{"formula": "Na2TiF6 (sodium hexafluorotitanate)", "sg": "P321", "case": "hole-type charge carriers", "xc": "r2SCAN + SOC", "remark": "The holes are so heavy that they may hop rather than move in bands, which the calculation assumes", "(S²σ/τ)_max at T = 300 K [×10¹⁰ W/(m K² s)]": 2.1, "(S²σ/τ)_max at T = 600 K [×10¹⁰ W/(m K² s)]": 1.7, "(S²σ/τ)_max at T = 900 K [×10¹⁰ W/(m K² s)]": 1.7}
{"formula": "Zn7P10", "sg": "Fdd2", "case": "hole-type charge carriers", "xc": "HSE06 + SOC", "(S²σ/τ)_max at T = 300 K [×10¹⁰ W/(m K² s)]": 8.3, "(S²σ/τ)_max at T = 600 K [×10¹⁰ W/(m K² s)]": 18, "(S²σ/τ)_max at T = 900 K [×10¹⁰ W/(m K² s)]": 25}
{"formula": "Ca4Hf4O11", "sg": "Pm", "case": "hole-type charge carriers", "xc": "HSE06 + SOC", "(S²σ/τ)_max at T = 300 K [×10¹⁰ W/(m K² s)]": 3.5, "(S²σ/τ)_max at T = 600 K [×10¹⁰ W/(m K² s)]": 9.9, "(S²σ/τ)_max at T = 900 K [×10¹⁰ W/(m K² s)]": 18}
{"formula": "Ba3MgGe2", "sg": "Ibam", "case": "hole-type charge carriers", "xc": "r2SCAN + SOC", "remark": "The undoped crystal's own electrons and holes change the coefficient by 10 μV/K or more up to 10¹⁹ per cm³ at 600 K and up to 10²⁰ at 900 K, and the second set's often at heavier doping and lower temperature too. Those values, of which some even have their sign reversed, hang on the gap, and on giving electrons and holes the same relaxation time. r2SCAN usually makes a gap too narrow. HSE06 gives these bands a gap of 0.46 eV", "(S²σ/τ)_max at T = 300 K [×10¹⁰ W/(m K² s)]": 17, "(S²σ/τ)_max at T = 600 K [×10¹⁰ W/(m K² s)]": 27, "(S²σ/τ)_max at T = 900 K [×10¹⁰ W/(m K² s)]": 31}
{"formula": "AgAlTe2 (silver aluminum telluride)", "sg": "I-42d", "case": "conduction electrons", "xc": "r2SCAN + SOC", "(S²σ/τ)_max at T = 300 K [×10¹⁰ W/(m K² s)]": 4.1, "(S²σ/τ)_max at T = 600 K [×10¹⁰ W/(m K² s)]": 24, "(S²σ/τ)_max at T = 900 K [×10¹⁰ W/(m K² s)]": 52}
{"formula": "SnO2 (tin dioxide)", "sg": "Pbcn", "case": "conduction electrons", "xc": "HSE06 + SOC", "(S²σ/τ)_max at T = 300 K [×10¹⁰ W/(m K² s)]": 2.0, "(S²σ/τ)_max at T = 600 K [×10¹⁰ W/(m K² s)]": 5.5, "(S²σ/τ)_max at T = 900 K [×10¹⁰ W/(m K² s)]": 10}
{"formula": "Ge4SiS6", "sg": "Cc", "case": "conduction electrons", "xc": "HSE06 + SOC", "(S²σ/τ)_max at T = 300 K [×10¹⁰ W/(m K² s)]": 8.9, "(S²σ/τ)_max at T = 600 K [×10¹⁰ W/(m K² s)]": 19, "(S²σ/τ)_max at T = 900 K [×10¹⁰ W/(m K² s)]": 24}
{"formula": "PtAlTaO6", "sg": "P42nm", "case": "conduction electrons", "xc": "HSE06 + SOC", "maximum S²σ/τ at 300 K for abs(S) ≥ 100 μV/K [×10¹⁰ W/(m K² s)]": 3.2}
{"formula": "ordered In0.2Ga0.8Sb", "sg": "R3m", "case": "hole-type charge carriers", "xc": "HSE06 + SOC", "(S²σ/τ)_max at T = 300 K [×10¹⁰ W/(m K² s)]": 2.4, "(S²σ/τ)_max at T = 600 K [×10¹⁰ W/(m K² s)]": 6.8, "(S²σ/τ)_max at T = 900 K [×10¹⁰ W/(m K² s)]": 14}
{"formula": "WO3", "sg": "P4/nmm", "case": "holes", "xc": "HSE06 + SOC", "(S²σ/τ)_max at T = 300 K [×10¹⁰ W/(m K² s)]": 15, "(S²σ/τ)_max at T = 600 K [×10¹⁰ W/(m K² s)]": 30, "(S²σ/τ)_max at T = 900 K [×10¹⁰ W/(m K² s)]": 47}
{"formula": "anorpiment (arsenic(III) sulfide)", "case": "hole-type charge carriers", "xc": "HSE06 + SOC", "(S²σ/τ)_max at T = 300 K [×10¹⁰ W/(m K² s)]": 5.3, "(S²σ/τ)_max at T = 600 K [×10¹⁰ W/(m K² s)]": 12, "(S²σ/τ)_max at T = 900 K [×10¹⁰ W/(m K² s)]": 17}
{"formula": "BaLaMgTaO6", "sg": "F-43m", "case": "hole-type charge carriers", "xc": "r2SCAN + SOC", "(S²σ/τ)_max at T = 300 K [×10¹⁰ W/(m K² s)]": 39, "(S²σ/τ)_max at T = 600 K [×10¹⁰ W/(m K² s)]": 68, "(S²σ/τ)_max at T = 900 K [×10¹⁰ W/(m K² s)]": 81}